Computed values

[DFT (r2SCAN)] Na(N2H4)2(BH4) in Cc: computed aV (lowest direct gap) = -0.25 eV, bulk modulus = 13.1 GPa
[DFT (r2SCAN)] Bi2S3O12 in #14: computed aV (lowest direct gap) = -0.04 eV, bulk modulus = 22.5 GPa
[r2SCAN+rVV10] Ga2BaTe4 in #66: computed aV (lowest direct gap) = 1.95 eV, bulk modulus = 25.1 GPa
[DFT (r2SCAN)] ZrCu2F8 in #23: computed aV (lowest direct gap) = 4.52 eV, d ln M/d ln V = 0.00, bulk modulus = 19.7 GPa